First-principles data

Co3Cu2Al8 (Cmmm) | r2SCAN-L | density of states within about 0.4 eV of the Fermi level: 0.380 states/eV per atom
Ru2Al3 (I4/mmm) | hybrid DFT (HSE06) | density of states within about 0.4 eV of the Fermi level: 0.188 states/eV per atom
SrPd3Au2 (P6/mmm), neutral Pd interstitial (Pd_{i}), 36 atoms per supercell | HISS | density of states within about 0.4 eV of the Fermi level: 0.263 states/eV per atom
Fe2Pt2PdNi3 (P4mm), neutral antisite Ni on the Pt sublattice (Ni_{Pt}), 32 atoms per supercell | DFT-PBEsol | density of states within about 0.4 eV of the Fermi level: 0.969 states/eV per atom | spin polarisation near the Fermi level: -56.78 % | net spin moment of the cell: 36.99 μB | largest spin moment on one atom: 3.137 μB
Mg2Sc6CO (Fm-3m), neutral O vacancy, 40-atom cell | DFT-PBEsol | density of states within about 0.4 eV of the Fermi level: 0.985 states/eV per atom
Ni2CuSn (P4/mmm), neutral antisite Cu on the Sn sublattice (Cu_{Sn}), 32 atoms per supercell | DFT (LDA) | density of states within about 0.4 eV of the Fermi level: 0.493 states/eV per atom
TiNiSi4 (C2/m), neutral antisite Ni on the Ti sublattice (Ni_{Ti}), 36 atoms per supercell | HSEsol | density of states within about 0.4 eV of the Fermi level: 0.261 states/eV per atom
Nb2Rh2AsP (P21/m) | optB86b-vdW | density of states within about 0.4 eV of the Fermi level: 0.611 states/eV per atom
ScTa5Nb10C8 (P3m1), middle impurity pair | HISS | density of states within about 0.4 eV of the Fermi level: 0.253 states/eV per atom
Ti2Sn3SSe9 (P1), neutral Se vacancy (V_{Se}) (site 7 of 9), 30 atoms per supercell | r2SCAN+D3(BJ) | density of states within about 0.4 eV of the Fermi level: 0.227 states/eV per atom
Ti7NbN8 (R-3m) | DFT-PBEsol | density of states within about 0.4 eV of the Fermi level: 0.410 states/eV per atom
Ag2TcI6 (R-3), neutral Li interstitial, 36-atom cell | r2SCAN+SOC | density of states within about 0.4 eV of the Fermi level: 0.764 states/eV per atom
Ca3ZnN (Pm-3m), substitutional P on the N site (P_{N}), 1/8 substitution | hybrid DFT (HSE06) | density of states within about 0.4 eV of the Fermi level: 0.435 states/eV per atom
Pd3Al (P4/mbm) | MS0 | density of states within about 0.4 eV of the Fermi level: 0.645 states/eV per atom
Cu3SbS4 (Pmn21) | DFT (LDA) | density of states within about 0.4 eV of the Fermi level: 0.276 states/eV per atom
Zr2TiN2 (C2/m), neutral Zr vacancy (V_{Zr}) (4-fold site), 30 atoms per supercell | hybrid DFT (HSE06) | density of states within about 0.4 eV of the Fermi level: 0.325 states/eV per atom